Computed values

| Compound | Space group | Case | Theory | Result |
|---|---|---|---|---|
| triclinic HfTeI | P-1 | - | optB86b-vdW | mean atomic volume 31.4 Å³ per atom |
| monoclinic Ba3TeO6 | P2_1/c | temperature: 300 | Boltzmann equation in PET-MAD, on a structure that the potential relaxed and DFT didn't | average phonon thermal conductivity at room temperature from Boltzmann transport with an ML potential 0.82 W/m·K; MLIP-BTE lattice thermal conductivity κ_L in the best-conducting direction at room temperature 0.96 W/m·K; smallest principal value of the MLIP-based BTE lattice thermal conductivity tensor at room temperature 0.72 W/m·K; ratio of κ_L along the most conductive direction to that along the least conductive at room temperature (Boltzmann transport, ML interatomic potential) 1.34; average isotopically pure lattice thermal conductivity at room temperature (BTE, machine-learning potential) 0.82 W/m·K; mean relative phonon linewidth at room temperature (BTE, machine-learning potential) 3.6 % |